Simulation summary

boron nitride (F$\bar{4}$3m, #216), defect pair of interstitial H and a Mg atom occupying a B lattice site (H$_{i}$–Mg$_{B}$), charge 0, atom: Mg with 4 N at 1.82 to 1.84 Å, part of the defect | r2SCAN | Mg Bader charge q (ground state): 1.56 e